Simulation summary

We ran BEEF-vdW on Nb2S (P4/nmm) and found that its lowest optical phonon at the zone centre (negative if imaginary) is 66.61 cm⁻¹.